Simulation summary

Calculations on the etch step (*N)2(*NH)Si(OH) + HF(g) + HF(g) → (*N)(*NH)SiF(OH) + *NH + HF(g) (HF breaking the Si-N back bond (to *N), with a second HF as the proton's relay) on β-phase Si3N4 (0001) surface functionalized with OH at 6.0 groups/nm² and NH at 6.0 groups/nm² (1.50 nm² surface cell) with rev-vdW-DF2//r2SCAN+rVV10 (remark: r2SCAN+rVV10 missed its lab check on barriers; a higher saddle may lie on the way; the saddle may be that of another motion; the surface is metastable, as it has a lower form) yield an activation energy E_a with respect to the adsorbed reactant state of 1.19 eV, an E(TS) − E(separated reactants) of 0.08 eV and a reverse activation energy relative to the adsorbed products of 0.55 eV.
Calculations on the reaction O-H* + O-InCl2* → (O)2InCl* + HCl (later ligand exchange; following O-H* + InCl3 → O-InCl2* + HCl; the grafted In is bonded to one O and one OH of the surface) on amorphous SiO2 with a surface OH density of 4.1 nm⁻² (1.45 nm² supercell) with r2SCAN+rVV10 (remark: not checked against measurements; may be largely strain; one patch of a glass that a learned potential made) yield a ΔE_rxn (to separated products) of 1.61 eV, a reaction energy to the adsorbed products, before desorption of 1.33 eV and an energy of desorption of the volatile reaction product of 0.28 eV.
Calculations on a Ti-for-Hf substitution paired with N at an interstitial site (Ti_Hf–N_i) in monoclinic HfO2 (charge 0, spin 1/2, about C1 symmetry, nucleus: O with 1 Ti at 1.94 Å and 2 Hf at 2.05 to 2.11 Å, 2.94 Å from the atom with the most spin) with PBEsol on HSE06 geometries (remark: this charge is never the stable one) yield a ¹⁷O isotropic hyperfine coupling constant of -5.33 MHz, an anisotropic ¹⁷O hyperfine coupling constant b (A∥ = a + 2b) of -3.91 MHz and a N↑ − N↓ in the atom's Voronoi cell of 0.023 electrons.
With PW6B95-D3(BJ)//ωB97X-D3(BJ), we obtain for the gas-phase conversion of SiHI2CH3 to SiHI3 via protonolysis by HI with release of CH4 an enthalpy change of the reaction at 298 K of -71.0 kJ mol⁻¹.